DFT results

Q: What does r2SCAN with spin-orbit coupling, self-consistent give for kagome FeSn?
A: The magnetic anisotropy constant K (r²SCAN, self-consistent) is -0.62 MJ/m³ and the MCA energy per magnetic atom calculated self-consistently with r²SCAN is -0.142 meV.

Q: What does DFT-r2SCAN give for BaSrRuNbO₆(112̄1) surface [P6₃/mmc, No. 194] (remark: perhaps lowered by a distortion)?
A: The surface energy σ is 1.4 J m⁻².